Computed values

Formula  Symmetry  Case  Theory  Remark  Relaxation volume of the defect with charge 0 [Å³]
α-quartz SiO₂  P3₂21  As_{Si}–V_{O} pair, in its lowest form at each charge  DD-r²SCAN  not checked against measurements  -1.5